First-principles data

MPB, on r2SCAN with the gap of HSE06 predicts that triclinic SrLaNb2O3N3 (P1) has a minimum center-to-center spacing of two waveguides at a wavelength of 633 nm of 592 nm.
MPB, on r2SCAN+rVV10 with the gap of HSE06 gives HgTiO3 (R-3) a minimum center-to-center spacing of two waveguides at a wavelength of 633 nm of 743 nm.
MPB, on r2SCAN+rVV10 with the gap of HSE06 predicts that rhombohedral TiSnO3 (R3m) has a minimum center-to-center spacing of two waveguides at a wavelength of 633 nm of 630 nm.
MPB, on r2SCAN with the gap of HSE06 predicts that monoclinic BaLaNb2O3N3 (Pc) has a minimum center-to-center spacing of two waveguides at a wavelength of 633 nm of 599 nm.
MPB, on r2SCAN with the gap of HSE06 gives AgNbO3 (Pbcm) a minimum center-to-center spacing of two waveguides at a wavelength of 633 nm of 746 nm.
MPB, on r2SCAN with the gap of HSE06 gives orthorhombic CdTiO3 (Pnma) a minimum center-to-center spacing of two waveguides at a wavelength of 633 nm of 756 nm.
MPB, on r2SCAN with the gap of HSE06 gives orthorhombic ZnAl2As2Te (Pmn21) a minimum center-to-center spacing of two waveguides at a wavelength of 633 nm of 531 nm.
MPB, on r2SCAN with the gap of HSE06 predicts that monoclinic La2TiNbO3N3 (P21) has a minimum center-to-center spacing of two waveguides at a wavelength of 633 nm of 548 nm.
MPB, on r2SCAN with the gap of HSE06 gives orthorhombic ZnBe3Te4 (Pmn21) a minimum center-to-center spacing of two waveguides at a wavelength of 633 nm of 616 nm.